DFT results

Task: estimate the DFT (PBE) result for Cu₇Ni (Cmmm) (under an applied pressure of 4 GPa).
Answer: electronic density of states near the Fermi level (within about 0.2 eV) 0.372 states/eV per atom